Formula & Symmetry & System & Theory & Result \\
\hline
PdFeOTe & P4/nmm & uniaxial [110] strain of -1.5% & PBEsol & density of states within about 0.2 eV of the Fermi energy 0.791 states/eV per atom; spin polarization ratio near the Fermi energy -38.20 %; maximum local spin moment 2.697 μ_B; elastic strain energy 2.418 meV atom⁻¹; σ (uniaxial, tension positive) -3.515 GPa \\
ordered Sn$_{0.125}$Ge$_{0.125}$Si$_{0.75}$ & R3 & - & HSEsol+SOC & density of states within about 0.2 eV of the Fermi energy 0.077 states/eV per atom \\
VRuF$_6$ & R$\bar{3}$ & - & MS-B86bl & density of states within about 0.2 eV of the Fermi energy 0.177 states/eV per atom; spin polarization ratio near the Fermi energy 100 %; maximum local spin moment 1.828 μ_B \\
Ti3C2 & P-3m1 & - & r²SCAN+SOC & density of states within about 0.2 eV of the Fermi energy 0.647 states/eV per atom \\
Sc$_2$HfZnN & P4/mmm & - & LDA & density of states within about 0.2 eV of the Fermi energy 0.380 states/eV per atom \\
YRuIr & Imma & +1.5% (001) biaxial strain & HSE06 & density of states within about 0.2 eV of the Fermi energy 0.675 states/eV per atom; elastic strain energy 5.105 meV atom⁻¹; avg. in-plane stress (+ = tension) 3.130 GPa \\
LaNi2Ga2 & I4/mmm & - & LDA & density of states within about 0.2 eV of the Fermi energy 0.854 states/eV per atom \\
Mg$_2$Cu$_3$S$_4$Te & R3m & +3% strain along the [0001] axis, no transverse cell relaxation & r2SCAN & density of states within about 0.2 eV of the Fermi energy 0.643 states/eV per atom; elastic strain energy 6.320 meV atom⁻¹; σ (uniaxial, tension positive) 3.162 GPa \\